Calculated properties

MACE-MPA-0 (machine-learned potential) run on HfZrNbN₃ in I4mm finished: enthalpy of formation = -1.53 eV per atom
DFT-PBE run on Li₄Sc₅Cr₂ in Pbam finished: enthalpy of formation = 0.30 eV per atom
DFT-PBEsol run on ZrGe₂SiO₈ in C2 finished: enthalpy of formation = -2.35 eV per atom
DFT-PBEsol run on Ga₂AlAs₃ in P6₃mc finished: enthalpy of formation = -0.35 eV per atom
DFT-PBEsol run on ThGd in Pm-3m (remark: not the ground state) finished: enthalpy of formation = 0.16 eV per atom
RPBE run on In₃AlP₂N₂ in Imm2 (remark: doubtful: it includes the strain energy of another functional's geometry) finished: enthalpy of formation = -0.04 eV per atom
DFT-PBEsol run on CrMoN2 in P-3m1 (remark: doubtful: it includes the strain energy of another functional's geometry) finished: enthalpy of formation = -0.85 eV per atom
DFT-PBE run on RuCo₄Si₁₀ in C2/m finished: enthalpy of formation = -0.42 eV per atom
DFT-PBEsol run on NaScZn4N4 in P2/m finished: enthalpy of formation = -0.37 eV per atom
DFT-PBE run on BiNbO₄ in P4̄m2 (remark: doubtful: it includes the strain energy of another functional's geometry) finished: enthalpy of formation = -1.88 eV per atom
PBE+U run on Ca₄Mn₆WO₁₆ in Fmm2 finished: enthalpy of formation = -2.35 eV per atom
DFT-r2SCAN run on MoSeTe in P6₃mc (remark: doubtful: it includes the strain energy of another functional's geometry) finished: enthalpy of formation = -0.50 eV per atom
DFT (LDA) run on MgAl₂O₄ in R3m (remark: doubtful: it includes the strain energy of another functional's geometry) finished: enthalpy of formation = -3.37 eV per atom [measured: MgAl2O4 (spinel, Fd-3m): formation enthalpy = -2288 kJ/mol (298 K)]
DFT-r2SCAN run on Hf2RuNiSi2 in R-3m (remark: doubtful: it includes the strain energy of another functional's geometry) finished: enthalpy of formation = -0.37 eV per atom
MACE-MPA-0 (machine-learned potential) run on TiAlCo6 in P4/mmm finished: enthalpy of formation = -0.24 eV per atom
DFT-PBEsol run on NaLiO4 in P2/m finished: enthalpy of formation = -0.87 eV per atom